Calculated properties

According to r2SCAN + one-dimensional multiphonon theory with HSE06 coupling, a native Al interstitial in alpha-aluminium oxide (net spin 0 μB at charge -1 and 1 μB at charge -2, in a metastable form at charge -1) (remark: a lower electronic state was found; from an extrapolated curve; other routes probably dominate; such values missed their lab check badly, and real capture can be far faster) has a direct multiphonon capture cross-section at 300 K (electron capture at charge -1) of 1.4e-24 cm².
At the TASK on r2SCAN geometries level, F_O-doped Zn2SnO4 (P4122) at 3.12% site fraction, 1.5×10²¹ F/cm³ (periodic array of neutral dopants, site beside 3 Zn and 1 Sn, at the undoped r2SCAN lattice, site symmetry 1, no spin-orbit coupling) (remark: not checked against measurements; another form is close in energy, and other methods may prefer it) shows a dopant scattering potential for electrons (rms matrix element times cell volume, between states 0.81 Å⁻¹ apart and 1.69 eV from the band edge) of 14 eV Å³.